First-principles data

r²SCAN run on tetragonal Hf2Pd2InBi (101) surface (#122), a half layer of Pd termination above HfBi, Pd and HfIn, from the bulk band edges finished: ionization potential (IP) = 4.07 eV
r2SCAN+rVV10 run on tetragonal ordered Mg0.2Hg0.8Te (001) surface (#119), a half layer of Hg termination above Te, Hg, Te and Mg, from the bulk band edges finished: ionization potential (IP) = 4.98 eV
HSE06 run on orthorhombic BaCaSi (101) surface (#62), Ba termination above Si, Ba and Ca, from the bulk band edges finished: ionization potential (IP) = 2.57 eV
HSE06 run on tetragonal LiCa2C3H (100) surface (#127), Ca termination above C, from the bulk band edges finished: ionization potential (IP) = 2.03 eV
r²SCAN run on monoclinic CuMg9O10 (30-1) surface (#12), CuMg9O10 termination above CuMg9O10, from the bulk band edges finished: ionization potential (IP) = 3.70 eV
r2SCAN+U+rVV10 run on triclinic In2CrTiF8 (-111) surface (#2), F termination above F and F, from the bulk band edges finished: ionization potential (IP) = 5.38 eV
r²SCAN run on monoclinic BaCuSi2P3 (10-2) surface (#11), BaCu termination above Si2P, from the bulk band edges finished: ionization potential (IP) = 3.90 eV
HSE06 run on perovskite Mn2CrSbO6 (001) surface, a half layer of Mn2O2 termination above 2 O, from the bulk band edges finished: ionization potential (IP) = 6.14 eV
r²SCAN run on ZnBeGe2N4 (I-4), (110) surface, ending in ZnGeN2 over N, from the bulk band edges finished: ionization potential (IP) = 5.99 eV
HSE06 run on BaGeF6 (R-3), (10-10) surface, ending in F over F and F, from the bulk band edges finished: ionization potential (IP) = 10.92 eV
r²SCAN run on monoclinic Ba2Cd(HPO4)2(H2PO4)2 (001) surface (#14), O termination above O, Ba (out of BaO) and O, from the bulk band edges finished: ionization potential (IP) = 6.68 eV
HSE06 run on stannite CuZn2InS4 (I-42m), (001) surface, ending in half a plane of Zn over 2 S, from the bulk band edges finished: ionization potential (IP) = 5.61 eV
r2SCAN+rVV10 run on monoclinic V2Te3 (20-1) surface (#12), Te termination above Te and Te, from the bulk band edges finished: ionization potential (IP) = 5.01 eV
r2SCAN+U run on monoclinic NbVO4 (010) surface (#12), NbVO4 termination above NbVO4, from the bulk band edges finished: ionization potential (IP) = 5.11 eV
HSE06 run on monoclinic La4Cu3MoO12 (100) surface (#11), O termination above Cu, MoO4 and 2 O, from the bulk band edges finished: ionization potential (IP) = 7.36 eV
HSE06 run on monoclinic KInP2O7 (potassium indium diphosphate) (#14), (110) facet, O termination above a half layer of K2O2 and K, from the bulk band edges finished: ionization potential (IP) = 8.05 eV